First-principles data

nitrogen incorporated in place of oxygen in an amorphous oxide of In, Ga and Zn in the atomic ratio 5:1:6, averaged over sites, E_F = CBM, ½N2 and ½O2 references / DD-PBE0 (remark: a learned potential made the glass; not checked against measurements, and a related check on crystals missed; a single hole may be bound too weakly) / E_f (q = 0): 4.68 eV